DFT results

formula, space group, theory, remark, enthalpy of mixing ΔH_mix from the P6/mmm end members MgB2 and ScB2 [meV/atom]
MgScB4, "Pmmm, No. 47", r2SCAN meta-GGA, doubtful: it includes the strain energy of another functional's geometry, -6.648